| Crystal | Space group | System | Functional | Result | measured |
|---|---|---|---|---|---|
| Zr₃S₃Se₂Te | Cm | (001) biaxial strain, ε = -1.5% | r2SCAN+D3(BJ) | density of electronic states g(E) within roughly 0.2 eV on either side of the Fermi level 0.086 states/eV per atom; strain energy E_s 5.308 meV atom⁻¹; mean in-plane stress (negative in compression) -2.102 GPa | - |
| B20 manganese silicide | - | +1.5% strain applied along the [001] axis | DFT-r2SCAN | density of electronic states g(E) within roughly 0.2 eV on either side of the Fermi level 0.261 states/eV per atom; spin polarization near the Fermi level -45.04 %; largest local spin magnetic moment μ_spin 2.281 Bohr magnetons | unstrained MnSi (B20, P213): ordered moment 0.4 μB (for Mn, approximate, low-temperature helical phase) |
| ordered ReS₀.₅Se₀.₅Te | P3m1 | fixed W₂SSeTe₂ cell | r2SCAN+rVV10 | density of electronic states g(E) within roughly 0.2 eV on either side of the Fermi level 0.827 states/eV per atom | - |
| trizinc dinitride | R3̄c | - | WC | density of electronic states g(E) within roughly 0.2 eV on either side of the Fermi level 0.052 states/eV per atom | - |
| Al₆Cu₃Pt | P3m1 | (0001) biaxial strain, ε = +2.4% | DFT (LDA) | density of electronic states g(E) within roughly 0.2 eV on either side of the Fermi level 0.278 states/eV per atom | - |
| monoclinic niobium(IV) telluride | - | - | HSE06+D3(BJ) | density of electronic states g(E) within roughly 0.2 eV on either side of the Fermi level 0.296 states/eV per atom | - |
| Ta2PdS6 | C2/m | +3% biaxial strain in the (100) plane, other dimensions held | vdW-DF-C09 | density of electronic states g(E) within roughly 0.2 eV on either side of the Fermi level 0.088 states/eV per atom | - |
| Mo₆Nb | R3̄m | +2.4% biaxial strain in (0001), no Poisson relaxation | DFT-r2SCAN | density of electronic states g(E) within roughly 0.2 eV on either side of the Fermi level 0.515 states/eV per atom; strain energy E_s 30.21 meV atom⁻¹; mean in-plane stress (negative in compression) 12.39 GPa | - |
| BiSn₂Au | P2₁/m | - | DFT-r2SCAN | density of electronic states g(E) within roughly 0.2 eV on either side of the Fermi level 0.466 states/eV per atom | - |
| B₄N₂PAs | Cm | - | DFT-PBEsol | density of electronic states g(E) within roughly 0.2 eV on either side of the Fermi level 0.136 states/eV per atom | - |
| Hg₃Ta | P6̄m2 | - | DFT (LDA) | density of electronic states g(E) within roughly 0.2 eV on either side of the Fermi level 0.553 states/eV per atom; mean carrier speed at the Fermi energy 4.601 10⁵ m/s | - |
| Mn2Ru3Pt2Ni3 | P4/mmm | - | DFT (LDA) | density of electronic states g(E) within roughly 0.2 eV on either side of the Fermi level 1.319 states/eV per atom; spin polarization near the Fermi level 2.45 %; largest local spin magnetic moment μ_spin 2.131 Bohr magnetons | - |